Formula	Space group	Functional	E_f [eV/atom]
VTaTi2N6	P-4m2, tetragonal	DFT-r2SCAN	-1.3